Q: What does PET-OMat-S (machine-learned potential) give for a neutral Sb-on-Ca antisite (site 1 of 2) in Ca4In4SbAs3 (space group R3m) (24-atom cell, from the pure elements)?
A: The formation energy is 2.56 eV.

Q: What does DFT (LDA) give for a neutral H interstitial in SnGe7 (space group Pmm2) (32-atom cell, Sn-rich) (remark: doubtful: it includes the strain energy of another functional's geometry)?
A: The formation energy is 0.62 eV.

Q: What does DFT-PBEsol give for neutral V_As in In3P2As (space group I-4m2, No. 119) (30-atom cell, from the pure elements)?
A: The formation energy is 2.27 eV.

Task: estimate the r2SCAN+rVV10 result for a neutral W-on-Mo antisite (site 2 of 5) in W3Mo5N8 (space group Pm) (32-atom cell, from the pure elements) (remark: doubtful: it includes the strain energy of another functional's geometry).
Answer: formation energy 0.62 eV

Task: estimate the DFT-PBEsol result for neutral V_Sn in SnFe3 (space group Fm-3m, No. 225) (32-atom cell, Sn-rich).
Answer: formation energy 0.77 eV

Task: estimate the DFT-r2SCAN result for neutral H_i in SnZrS4 (space group Imma, No. 74) (24-atom cell, from the pure elements).
Answer: formation energy 0.14 eV

Task: estimate the WC result for neutral Sb_Al (site 2 of 2) in Al3GaSb2As2 (space group Amm2, No. 38) (32-atom cell, from the pure elements) (remark: doubtful: it includes the strain energy of another functional's geometry).
Answer: formation energy 2.03 eV

Task: estimate the RPBE result for a neutral Cu vacancy in NaCuSe (space group P4/nmm) (24-atom cell, from the pure elements) (remark: doubtful: it includes the strain energy of another functional's geometry).
Answer: formation energy -0.15 eV

Task: estimate the revPBE+D3(BJ) result for a neutral Zn vacancy (site 1 of 2) in Zn2SiGeAs4 (space group I-4) (40-atom cell, from the pure elements) (remark: doubtful: it includes the strain energy of another functional's geometry).
Answer: formation energy 2.03 eV

Q: What does PBE+D3(BJ) give for neutral Sb_Te (site 2 of 2) in Sb2OTe2 (space group C2/m, No. 12) (30-atom cell, from the pure elements)?
A: The formation energy is 0.76 eV.

Q: What does PET-OMAD-S (machine-learned potential) give for neutral V_Cu in CuMg6Sb (space group Amm2, No. 38) (32-atom cell, from the pure elements)?
A: The formation energy is 0.18 eV.

Q: What does PET-OMAD-S (machine-learned potential) give for neutral V_Mg in ordered Mg0.5Zn0.5Te (space group P3m1, No. 156) (36-atom cell, from the pure elements)?
A: The formation energy is 3.10 eV.

Task: estimate the DFT-PBEsol result for neutral V_Ta in Ta2O5 (ditantalum pentoxide) (space group C2/m, No. 12) (28-atom cell, O-rich) (remark: doubtful: it includes the strain energy of another functional's geometry).
Answer: formation energy 8.24 eV

Q: What does DFT-PBE give for a neutral N vacancy (next to 2 In and 4 Sc) in Sc4InN5 (space group C2/m) (30-atom cell, from the pure elements)?
A: The formation energy is 2.12 eV.

Task: estimate the PET-OMAD-S (machine-learned potential) result for neutral V_S in SnPbSTe (space group R3m, No. 160) (28-atom cell, from the pure elements).
Answer: formation energy 1.83 eV

Q: What does DFT-PBEsol give for neutral Sb_Al in AlSb (aluminium antimonide) (space group I-4m2, No. 119) (under +1.6% of biaxial strain in the (001) plane, 54-atom cell, Al-rich) (remark: doubtful)?
A: The formation energy is 1.75 eV.

Q: What does DFT-r2SCAN give for neutral V_Cr in CrNb2B2 (space group P4/mbm, No. 127) (30-atom cell, from the pure elements) (remark: doubtful: it includes the strain energy of another functional's geometry)?
A: The formation energy is 2.06 eV.

Q: What does DFT-r2SCAN give for neutral V_Ge in Si2CGe (space group P3m1, No. 156) (36-atom cell, from the pure elements)?
A: The formation energy is -0.80 eV.

Q: What does r2SCAN+D3(BJ) give for neutral Se_Pt in PtZrS2Se2 (space group P3m1, No. 156) (24-atom cell, from the pure elements)?
A: The formation energy is 2.19 eV.

Q: What does DFT (LDA) give for neutral V_Si (site 1 of 2) in ZrHfSi2O8 (space group I-4m2, No. 119) (36-atom cell, from the pure elements) (remark: doubtful: it includes the strain energy of another functional's geometry)?
A: The formation energy is 15.98 eV.

Q: What does DFT (LDA) give for a neutral Ti vacancy in HfTiN2 (space group P4/mmm) (32-atom cell, from the pure elements)?
A: The formation energy is 3.22 eV.

Task: estimate the DFT-PBE result for neutral C_i in Hf2CN (space group C2/m, No. 12) (32-atom cell, from the pure elements).
Answer: formation energy 4.60 eV

Q: What does DFT-PBE give for neutral O_i in ScBAs2 (space group Cm, No. 8) (36-atom cell, from the pure elements)?
A: The formation energy is -2.70 eV.

Q: What does DFT-r2SCAN give for a neutral O interstitial in Sn2SiGe3 (space group P3m1) (24-atom cell, from the pure elements) (remark: doubtful: it includes the strain energy of another functional's geometry)?
A: The formation energy is -2.14 eV.

Task: estimate the DFT (LDA) result for neutral Bi_Ge in GeBiSbS4 (space group R3m, No. 160) (28-atom cell, from the pure elements) (remark: doubtful: it includes the strain energy of another functional's geometry).
Answer: formation energy -0.28 eV

Q: What does PBE+D3(BJ) give for neutral V_Sb (site 3 of 3) in BiSb3SeTe5 (space group Cm, No. 8) (30-atom cell, from the pure elements)?
A: The formation energy is 2.01 eV.

Task: estimate the DFT-r2SCAN result for a neutral Bi-on-In antisite (next to 1 Bi and 3 P) in In2Al2P3Bi (space group Pm) (32-atom cell, from the pure elements).
Answer: formation energy 1.93 eV

Q: What does PET-OMAD-S (machine-learned potential) give for neutral V_In in InP (indium monophosphide) (space group I-4m2, No. 119) (under +2% of biaxial strain in the (001) plane, 32-atom cell, In-rich)?
A: The formation energy is 4.35 eV.

Q: What does DFT-r2SCAN give for neutral Ti_Na in O3-TiNaO2 (28-atom cell, from the pure elements) (remark: doubtful: it includes the strain energy of another functional's geometry)?
A: The formation energy is 1.43 eV.

Task: estimate the PET-OMAD-S (machine-learned potential) result for neutral B_i in Pt3NaB (space group P6/mmm, No. 191) (30-atom cell, from the pure elements).
Answer: formation energy -0.32 eV

Q: What does DFT (LDA) give for a neutral Te vacancy in 2H-MoTe2 (space group P63/mmc) (24-atom cell, Mo-rich) (remark: doubtful: it includes the strain energy of another functional's geometry)?
A: The formation energy is 2.78 eV.

Task: estimate the MS2 result for neutral Si_N (next to 3 Si) in ordered Ge1.5Si1.5N4 (space group P-6, No. 174) (28-atom cell, from the pure elements) (remark: doubtful: it includes the strain energy of another functional's geometry).
Answer: formation energy 7.71 eV